Computed values

Formula & Space group & Case & Theory & Surface energy [J/m^2] \\
\hline
Bi3InTe6 & Cm & (100) surface & r²SCAN+rVV10 & 0.16 \\
monoclinic La$_{11}$O$_{48}$SbY$_{12}$(0 1 0) surface & Cm, no. 8 & - & r2SCAN meta-GGA & 1.13 \\
tetragonal CuLaOTe(1 0 3) surface & P4/nmm, no. 129 & - & r2SCAN meta-GGA & 0.65 \\
orthorhombic NRhTi$_{3}$(0 1 0) surface & Cmcm, no. 63 & - & r2SCAN meta-GGA & 2.52 \\
sulvanite-type Cu$_{3}$TaTe$_{4}$(1 0 0) surface & - & - & r2SCAN meta-GGA & 0.40 \\
MgHfCu4 & F-43m & (210) surface & r2SCAN meta-GGA & 1.88 \\
orthorhombic La$_{3}$Pt$_{2}$Zn$_{3}$(0 2 1) surface & Cmcm, no. 63 & - & r2SCAN meta-GGA & 0.95 \\
ScCu5Ga7 & Imm2 & (110) surface & r2SCAN meta-GGA & 1.06 \\